formula, symmetry, case, functional, result
Cu2ZnSnS4, I-42m, "+1.6% uniaxial strain along [001], other dimensions held", MACE-MPA-0+D3(BJ) (machine-learned potential), "energy relative to the unstrained cell 1.451 meV/atom; uniaxial stress, positive in tension 1.451 GPa"
GeSn2N4, P21/m, "+3% biaxial strain in the (001) plane, other dimensions held", PBE, "energy relative to the unstrained cell 22.89 meV/atom; mean in-plane stress, positive in tension 7.443 GPa"
ordered Hf0.75Zr0.25O2, Pmm2, +1% uniaxial strain along [010], SevenNet-l3i5 (machine-learned potential), "energy relative to the unstrained cell 0.692 meV/atom; uniaxial stress, positive in tension 1.949 GPa"
ZrPtS4, P2/m, -3% biaxial strain in the (100) plane, PET-OMAD-S+D3(BJ) (machine-learned potential), "energy relative to the unstrained cell 14.55 meV/atom; mean in-plane stress, positive in tension -4.389 GPa"
ordered GeS0.25Se0.75, Pmc21, -3% uniaxial strain along [100], rev-vdW-DF2, "energy relative to the unstrained cell 3.538 meV/atom; uniaxial stress, positive in tension -1.658 GPa"
ScTlSe2, R-3m, -3.6% uniaxial strain along [0001], PBEsol, "energy relative to the unstrained cell 7.421 meV/atom; uniaxial stress, positive in tension -2.561 GPa"
CsTlF3, Fm-3m, -2% biaxial strain in the (001) plane, LDA, "energy relative to the unstrained cell 6.703 meV/atom; mean in-plane stress, positive in tension -2.371 GPa"
Cd4S2SeTe, Cm, "-3% biaxial strain in the (001) plane, other dimensions held", Stillinger-Weber (force field), "energy relative to the unstrained cell 20.84 meV/atom; mean in-plane stress, positive in tension -4.298 GPa"